DFT results

Within r2SCAN+rVV10, AlTaO4 in Cmc2_1 (using the ScTaO4 cell parameters) is found to have a theoretical E_g^dir of 3.933 eV.

Within HSE06, ordered Sc0.5Al0.5N in P3m1 is found to have a theoretical E_g^dir of 4.173 eV.

Within PBE0@PBE, HfZrSnSe6 in P3m1 ((0001) in-plane biaxial strain of -1%) is found to have a theoretical E_g^dir of 2.314 eV.

pyrite-type PtP2 was studied in HSE06@PBE, where its theoretical E_g^dir equals 2.123 eV.